With rev-vdW-DF2, we obtain for SiGe (Iba2) (remark: doubtful) a density of states within about 0.2 eV of the Fermi level of 0.127 states/eV per atom.
Calculations on ZrHfCN (R3m) with DFT-PBE yield a density of states within about 0.2 eV of the Fermi level of 0.236 states/eV per atom and a mean Fermi velocity of 8.653 10⁵ m/s.
Calculations on the (110) surface of Nb2WCrN2 (P4mm) (6.5 Å film) with DFT-r2SCAN (remark: doubtful) yield a density of states within about 0.2 eV of the Fermi level of 0.482 states/eV per atom.
With DFT-PBE, we obtain for the (100) NbTaAsP surface (Imm2) (slab thickness = 8.4 Å) a density of states within about 0.2 eV of the Fermi level of 0.604 states/eV per atom.